r2SCAN meta-GGA predicts that Bi segregated at the Σ5 (310)[001] symmetric tilt grain boundary in fcc Cu (substituting for Cu 2.1 Å from the boundary plane, one solute atom per 0.81 nm²) (remark: this method missed its lab check) has a segregation energy from a substitutional site in bulk Cu (negative if bound) of -0.65 eV.